Calculated properties

Formula; System; Functional; Remark; Result
gaseous IrI(CO)3⁻; doublet, anion of: tricarbonyliodoiridium; ωB97X-D3(BJ); -; "Hirshfeld charge on the Ir atom -0.12 e; Hirshfeld charge on the I atom -0.40 e; Hirshfeld charge on each carbonyl ligand -0.16 e; Hirshfeld spin population on the Ir atom 0.31; Hirshfeld spin population on the I atom 0.10; lowest Hirshfeld spin population on one carbonyl ligand 0.18"
SiH3Cl adsorbed on the clean TiN(100) surface; coverage 0.86 per nm², reacted: split into SiH3 (on N and Ti) and Cl (on Ti), 1 Si-Cl bond opened; r²SCAN+rVV10; "this method missed its lab check; other products may be lower"; reactive adsorption energy from the gas (negative if exothermic) -1.55 eV